1. CsYbBr₃ (space group Pm3̄m), holes: HSE06 + SOC (remark: The holes are so heavy that they may hop rather than move in bands, which the calculation assumes) peak τ-scaled power factor σS²/τ at 300 K 6.5 ×10¹⁰ W/(m K² s), peak τ-scaled power factor σS²/τ at 600 K 4.1 ×10¹⁰ W/(m K² s), peak τ-scaled power factor σS²/τ at 900 K 2.8 ×10¹⁰ W/(m K² s)
2. Ca₃SnH₂ (space group Cmcm), holes: r²SCAN + SOC (remark: The undoped crystal's own electrons and holes change the coefficient by 10 μV/K or more up to 10¹⁹ per cm³ at 600 K and up to 10²⁰ at 900 K, and the second set's often at heavier doping and lower temperature too. Those values, of which some even have their sign reversed, hang on the gap, and on giving electrons and holes the same relaxation time. r2SCAN usually makes a gap too narrow. HSE06 gives these bands a gap of 0.51 eV) peak τ-scaled power factor σS²/τ at 300 K 8.3 ×10¹⁰ W/(m K² s), peak τ-scaled power factor σS²/τ at 600 K 21 ×10¹⁰ W/(m K² s), peak τ-scaled power factor σS²/τ at 900 K 31 ×10¹⁰ W/(m K² s)
3. Na₃Sn₂ClF₆ (space group R3̄c), holes: HSE06 + SOC peak τ-scaled power factor σS²/τ at 300 K 28 ×10¹⁰ W/(m K² s), peak τ-scaled power factor σS²/τ at 600 K 50 ×10¹⁰ W/(m K² s), peak τ-scaled power factor σS²/τ at 900 K 61 ×10¹⁰ W/(m K² s)
4. Ba₃Ge₂B₆O₁₆ (space group P1̄), electrons: HSE06 + SOC peak τ-scaled power factor σS²/τ at 300 K 3.1 ×10¹⁰ W/(m K² s), peak τ-scaled power factor σS²/τ at 600 K 8.4 ×10¹⁰ W/(m K² s), peak τ-scaled power factor σS²/τ at 900 K 14 ×10¹⁰ W/(m K² s)